Calculated properties

At the DFT (r2SCAN) level, substitutional Ge on the Al site paired with substitutional Ga on the Al site in sapphire (Al2O3) (charge -1, atom: Ga with 6 O at 1.95 to 2.00 Å, part of the defect) shows a QTAIM atomic charge of Ga in the ground state of 1.99 e.